Calculations on V_O defect in the interface region of a-SiO₂ on a-InGaZnO₄, interface model 2 (0.4 Å into the amorphous SiO2 from interface 1, total charge +2, reaction: H in the O vacancy + H on a nearby anion → the vacancy + H2) with DFT-HSE06 (remark: one path at one site in one model; not checked against measurements) yield an energy difference between final and initial states, E_f − Ei of 1.91 eV. With DFT-HSE06, we obtain for a dangling bond of Si3≡C• type near the Al₂O₃/4H-SiC(0001) interface (1.0 Å into the 4H-SiC from interface 2, the C face, (000-1), of 4H-SiC against Al2O3, total charge +1, reaction: among the atoms of C-H + H in a bond of the channel, a step that breaks C-Si, C-H and Si-H and forms C-H, C-Si and O-Al) (remark: one path at one site in one model; this method missed its lab check) an energy difference between final and initial states, E_f − Ei of 0.45 eV. Calculations on a •C≡Si_3 centre near the polar-face 4H-SiC/SiO₂ interface (0.8 Å into the 4H-SiC from interface 2, the C face, (000-1), of 4H-SiC against SiO2, total charge 0, reaction: among the atoms of C• + HCl, a step that breaks Cl-H and forms Si-Cl and O-H) with r2SCAN+rVV10 (remark: one path at one site in one model; not checked against measurements) yield an energy difference between final and initial states, E_f − Ei of 1.26 eV. Calculations on a regular Si-O bond near the interface of SiO2 on the polar faces of GaN (1.3 Å into the amorphous SiO2 from interface 1, the Ga face, (0001), of GaN against SiO2, total charge 0, reaction: Si-O + H2O → Si-OH + H-O) with DFT-HSE06 (remark: one path at one site in one model; an end point may not be fully relaxed; the path dips below its end; the products have a lower arrangement; not checked against measurements) yield an energy difference between final and initial states, E_f − Ei of 0.28 eV.